DFT results

We ran MACE-MPA-0+D3(BJ) (machine-learned potential) on BaSr2Cd2O5 [C2/m] (remark: without LO-TO splitting) and found that its highest optical phonon frequency at Γ is 412 cm-1.
When ordered Na0.5Li0.5TaS2 [P-3m1] ((0001) biaxial strain, ε = -1.5%) is calculated with PET-OMAD-S (machine-learned potential) (remark: without LO-TO splitting), the highest optical phonon frequency at Γ is 382 cm-1.
When ordered Nb0.5Ta0.5W0.5Mo0.5 [Pmmm] is calculated with PBEsol (remark: without LO-TO splitting), the highest optical phonon frequency at Γ is 254 cm-1.
When InAl3P3Bi [P3m1] (external pressure of 3 GPa) is calculated with PBEsol (remark: without LO-TO splitting), the highest optical phonon frequency at Γ is 450 cm-1.